When a (100)-oriented surface of V$_{10}$Co intermetallic in C2/m, no. 12 (10.4 Å film) is calculated with SevenNet-l3i5 (machine-learned potential), the E$_{surf}$ is 2.95 J m⁻².
We ran DFT-r2SCAN on the (001) surface of BaAsF in Cmcm (4.3 Å film) and found that its E$_{surf}$ is 0.54 J m⁻².
When a (100)-oriented surface of lanthanum ruthenium iridium phosphide (LaRuIrP$_{2}$) in P4/nmm, no. 129 (4.2 Å film) is calculated with DFT-HSE06 (remark: doubtful: it includes the strain energy of another functional's geometry), the E$_{surf}$ is 1.57 J m⁻².
When the phi-AgIn$_{2}$ (100) surface in I4/mcm, no. 140 (10.2 Å film) is calculated with BEEF-vdW (remark: doubtful: it includes the strain energy of another functional's geometry), the E$_{surf}$ is 0.65 J m⁻².
When the (001) surface of NiSb2 in Pa-3 (12.4 Å film) is calculated with DFT (LDA) (remark: doubtful: it includes the strain energy of another functional's geometry), the E$_{surf}$ is 0.67 J m⁻².
When the (110) surface of Ag2CuIn4 in C2/m (8.1 Å film) is calculated with r2SCAN+SOC (remark: doubtful: it includes the strain energy of another functional's geometry), the E$_{surf}$ is 0.80 J m⁻².
We ran HISS+SOC on the (010) surface of BiIn2GaS6 in P21/m (3.8 Å film) (remark: doubtful: it includes the strain energy of another functional's geometry) and found that its E$_{surf}$ is 0.14 J m⁻².
We ran DFT-r2SCAN on a (101)-oriented surface of rubidium calcium chloride (RbCaCl$_{3}$) in P4/mbm, no. 127 (4.4 Å film) and found that its E$_{surf}$ is 0.22 J m⁻².
We ran AM05 on a (110)-oriented surface of BaCaAu$_{2}$ intermetallic in P4/mmm, no. 123 (8.0 Å film) (remark: doubtful: it includes the strain energy of another functional's geometry) and found that its E$_{surf}$ is 0.71 J m⁻².
We ran vdW-DF2 on a (11$\bar{2}$0)-oriented surface of Ti$_{2}$Ta$_{2}$Ru$_{3}$Cu intermetallic in R3m, no. 160 (10.9 Å film) (remark: doubtful: it includes the strain energy of another functional's geometry) and found that its E$_{surf}$ is 1.62 J m⁻².
We ran PET-OMat-S (machine-learned potential) on a (010)-oriented surface of cerium chromium sulfide (CeCrS$_{3}$) in Pnma, no. 62 (5.6 Å film) and found that its E$_{surf}$ is 0.77 J m⁻².
When a (110)-oriented surface of MoMnFeAl intermetallic in F$\bar{4}$3m, no. 216 (6.1 Å film) is calculated with DFT-PBEsol, the E$_{surf}$ is 2.79 J m⁻².
We ran r2SCAN+SOC on a (11$\bar{2}$0)-oriented surface of KLi$_{2}$AcBi$_{2}$ intermetallic in P$\bar{3}$m1, no. 164 (7.3 Å film) (remark: doubtful: it includes the strain energy of another functional's geometry) and found that its E$_{surf}$ is 0.62 J m⁻².
We ran PET-OMat-S (machine-learned potential) on a (100)-oriented surface of Ta$_{2}$Ni$_{3}$ intermetallic in P4/nmm, no. 129 (7.8 Å film) and found that its E$_{surf}$ is 2.82 J m⁻².
We ran DFT (LDA) on the (11-20) surface of B3P2As in P3m1 (9.8 Å film) (remark: doubtful: it includes the strain energy of another functional's geometry) and found that its E$_{surf}$ is 2.07 J m⁻².
When a (100)-oriented surface of Ti$_{2}$Ru intermetallic in I4/mmm, no. 139 (7.6 Å film) is calculated with vdW-DF-cx (remark: doubtful: it includes the strain energy of another functional's geometry), the E$_{surf}$ is 3.00 J m⁻².
We ran DFT (LDA) on a (11$\bar{2}$0)-oriented surface of RuRhCoAl intermetallic in P3m1, no. 156 (8.2 Å film) (remark: doubtful: it includes the strain energy of another functional's geometry) and found that its E$_{surf}$ is 2.64 J m⁻².
When a (100)-oriented surface of Zr$_{3}$Ni intermetallic in Cmcm, no. 63 (8.0 Å film) is calculated with SevenNet-0 (machine-learned potential), the E$_{surf}$ is 1.73 J m⁻².
When a (101)-oriented surface of AgCuGa$_{4}$ intermetallic in P4/mmm, no. 123 (6.8 Å film) is calculated with DFT-r2SCAN (remark: doubtful: the cells may differ in a second way, such as a distortion that only some of them made, so their differences needn't come from the stated change), the E$_{surf}$ is 0.84 J m⁻².
We ran HISS on a (100)-oriented surface of silver tin antimonide (AgSn$_{5}$Sb$_{4}$) in I4/mmm, no. 139 (6.0 Å film) (remark: doubtful: it includes the strain energy of another functional's geometry) and found that its E$_{surf}$ is 0.19 J m⁻².
When the (010) surface of Ti3Pt2NiSi3 in Imm2 (12.2 Å film) is calculated with BEEF-vdW (remark: doubtful: it includes the strain energy of another functional's geometry), the E$_{surf}$ is 2.04 J m⁻².
When a (10$\bar{1}$0)-oriented surface of scandium iridium arsenide (Sc$_{6}$IrAs$_{2}$) in P$\bar{6}$2m, no. 189 (6.3 Å film) is calculated with DFT-r2SCAN, the E$_{surf}$ is 0.98 J m⁻².
When a (101)-oriented surface of HfV$_{2}$Ga$_{4}$ intermetallic in I4/mmm, no. 139 (16.0 Å film) is calculated with r2SCAN+D3(BJ)-ATM+SOC (remark: doubtful: it includes the strain energy of another functional's geometry), the E$_{surf}$ is 1.85 J m⁻².
We ran DFT-r2SCAN on a (11$\bar{2}$0)-oriented surface of barium ruthenium platinum oxide (BaRuPtO$_{6}$) in P312, no. 149 (7.9 Å film) and found that its E$_{surf}$ is 0.89 J m⁻².
When a (100)-oriented surface of VNi$_{5}$ intermetallic in Cmmm, no. 65 (7.0 Å film) is calculated with MEAM (force field), the E$_{surf}$ is 2.11 J m⁻².
We ran DFT-PBEsol on the (111) surface of Mg2Sc6N in Fm-3m (10.4 Å film) and found that its E$_{surf}$ is 1.26 J m⁻².
When a (010)-oriented surface of strontium calcium oxide (SrCa$_{5}$O$_{6}$) in C2/m, no. 12 (5.1 Å film) is calculated with DFT-HSE06, the E$_{surf}$ is 1.84 J m⁻².
When the Al2 As1 B1 P2 (100) surface in I$\bar{4}$m2, no. 119 (5.5 Å film) is calculated with DFT-PBEsol, the E$_{surf}$ is 0.96 J m⁻².
We ran MACE-MPA-0 (machine-learned potential) on a (110)-oriented surface of Ta$_{5}$WRu$_{4}$ intermetallic in P4/mmm, no. 123 (4.5 Å film) and found that its E$_{surf}$ is 2.09 J m⁻².
When the (110) surface of monoclinic V6C5 in C2/m (4.2 Å film) is calculated with DFT-r2SCAN, the E$_{surf}$ is 3.14 J m⁻².
We ran DFT (LDA) on a (100)-oriented surface of HfVGa intermetallic in P4/nmm, no. 129 (3.7 Å film) (remark: doubtful: it includes the strain energy of another functional's geometry) and found that its E$_{surf}$ is 2.40 J m⁻².
We ran vdW-DF3-opt1 on a (100)-oriented surface of Rh$_{2}$Pt intermetallic in Pnma, no. 62 (10.8 Å film) (remark: doubtful: it includes the strain energy of another functional's geometry) and found that its E$_{surf}$ is 2.72 J m⁻².